* B2 RuV, Hf replacing vanadium, sublattice concentration 1/16: WC density of states N(E) averaged over approximately E_F ± 0.4 eV 1.572 states/eV per atom
* ordered WS1.5Se0.5 (Pc), isolated sheet, 2-layer: HSE06+D3 (remark: doubtful) conduction band minimum below the vacuum level 3.35 eV
* InPt2U2 (P4/mbm), Cd replacing In, doped with 25% cadmium: LDA (remark: not the ground state) density of states N(E) averaged over approximately E_F ± 0.4 eV 2.576 states/eV per atom, spin polarisation in the vicinity of the Fermi level 59.99 %, total spin moment per cell 12.59 Bohr magnetons, maximum site-projected spin moment 1.421 Bohr magnetons
* Ti2NiPd5 (I4/mmm): MACE-MPA-0 (machine-learned potential) arithmetic mean of the Voigt and Reuss shear moduli 96.41 GPa, E_Hill 247.5 GPa, highest Γ-point phonon frequency of the simulation cell 250.5 1/cm, energy relative to the composition-weighted average of TiPd3 and TiNi3 in their Pm-3m forms 28.48 meV per atom, ν_H 0.284, longitudinal wave velocity of the polycrystalline aggregate 5.728 km s⁻¹